First-principles data

Crystal & Symmetry & System & lab value & Functional & Remark & Surface energy [J/m2] \\
\hline
In$_{2}$SnTe (1 0 2) surface & I$\bar{4}$2d, No. 122 & - & - & r²SCAN+rVV10 & - & 0.52 \\
SrI$_{2}$ (0 1 1) surface & Pbca, No. 61 & - & - & r²SCAN+rVV10 & - & 0.33 \\
Fe$_{13}$Si$_{2}$ (1 $\bar{1}$ 0) surface & P$\bar{1}$, No. 2 & - & - & r2SCAN & - & 2.53 \\
Ti$_{3}$MoMn$_{6}$Al$_{2}$ (10$\bar{1}$3) surface & P3m1, No. 156 & - & - & r2SCAN & - & 2.17 \\
AgCdTeI (11$\bar{2}$0) surface & P3m1, No. 156 & - & - & r²SCAN+rVV10 & - & 0.27 \\
Mg$_{2}$NBr (0001) surface & R$\bar{3}$m, No. 166 & - & - & r2SCAN & may be polar & 1.43 \\
HfTa2W2B4C3 & P-6m2 & (20-23) surface & - & PBEsol & - & 3.60 \\
ZrO2 & Pca21 & (110) surface & ZrO2 (amorphous): mean surface energy = 0.7 J/m² (surface enthalpy, derived from experimental data) & r2SCAN & - & 1.63 \\
Co$_{3}$Ni$_{4}$Pt (1 1 1) surface & P4/mmm, No. 123 & - & - & r2SCAN & - & 2.26 \\
ScBePS (01$\bar{1}$1) surface & P3m1, No. 156 & - & - & r²SCAN+rVV10 & may be polar & 0.97 \\
ScZn2 & P63/mmc & (11-20) surface & - & r2SCAN & - & 1.48 \\
YBiO$_{4}$ (0 1 0) surface & P2/c, No. 13 & - & - & r2SCAN & - & 1.03 \\
TcOsB$_{4}$ (21$\bar{3}$0) surface & P$\bar{6}$m2, No. 187 & - & - & r2SCAN & - & 3.28 \\
Be$_{2}$Sn$_{2}$As$_{3}$P (1 0 1) surface & C2, No. 5 & - & - & r²SCAN+rVV10 & - & 1.03 \\
CsLiMnS$_{2}$ (0 0 1) surface & I$\bar{4}$m2, No. 119 & alternative slab cut & - & r2SCAN & may be polar & 0.93 \\
Zr3N & P6322 & (30-31) surface & - & r2SCAN & - & 2.08 \\